First-principles data

When Ga4AsP3 (P-43m) (uniaxial [110] strain of +2.4%, laterally clamped) is calculated with GGA-PBE, the hole mass (harmonic mean over directions) is 0.148 m_e, the energy relative to the unstrained cell is 5.040 meV/atom and the uniaxial stress, positive in tension is 3.242 GPa. We ran GGA-PBE on zinc orthosilicate phase II (uniaxial [001] strain of +3.6%, laterally clamped) (remark: doubtful) and found that its hole mass (harmonic mean over directions) is 4.164 m_e. We ran GGA-PBEsol on Be2ZnCd3Se6 (P1) and found that its hole mass (harmonic mean over directions) is 0.271 m_e. When yttrium orthoborate (YBO3) (Pm-3m) is calculated with DFT-LDA, the hole mass (harmonic mean over directions) is 0.704 m_e. When PbCaZr2O6 (P4/mmm) is calculated with GGA-PBEsol (remark: doubtful), the hole mass (harmonic mean over directions) is 1.807 m_e. We ran revTPSS on Sn4S7Se (R3m) (uniaxial strain ε = +2% along [0001]) (remark: doubtful) and found that its hole mass (harmonic mean over directions) is 0.928 m_e. When Sr2SnS4 (Ama2) (uniaxial strain ε = -2% along [100]) is calculated with GGA-PBEsol (remark: doubtful), the hole mass (harmonic mean over directions) is 0.809 m_e. When K5NaS3 (P-62m) is calculated with GGA-PBEsol (remark: doubtful), the hole mass (harmonic mean over directions) is 0.839 m_e. We ran LAK on Al5Sb3As2 (I-4m2) and found that its hole mass (harmonic mean over directions) is 0.241 m_e. We ran DFT-LDA on CaMgFeH6 (F-43m) (remark: doubtful) and found that its hole mass (harmonic mean over directions) is 7.976 m_e. When cassiterite (tin(IV) oxide) (biaxially strained by +1.5% in the (001) plane) is calculated with DFT-LDA, the hole mass (harmonic mean over directions) is 1.369 m_e, the energy relative to the unstrained cell is 5.023 meV/atom and the mean in-plane stress, positive in tension is 4.544 GPa. When Nb2O5 (Cmmm) (+2% uniaxial strain along [001], other dimensions held) is calculated with GGA-PBEsol, the hole mass (harmonic mean over directions) is 2.082 m_e, the energy relative to the unstrained cell is 10.60 meV/atom and the uniaxial stress, positive in tension is 12.11 GPa. We ran DFT-LDA on Sr2OSe (R-3m) and found that its hole mass (harmonic mean over directions) is 0.497 m_e. When BaSrZr2O6 (P4/mmm) is calculated with DFT-LDA (remark: doubtful), the hole mass (harmonic mean over directions) is 1.213 m_e. We ran r2SCAN meta-GGA on anatase-type zirconium(IV) oxide (remark: doubtful) and found that its hole mass (harmonic mean over directions) is 1.202 m_e. We ran GGA-PBEsol on SnWO5 (Cm) (biaxially strained by +1.5% in the (001) plane) (remark: doubtful) and found that its hole mass (harmonic mean over directions) is 5.880 m_e.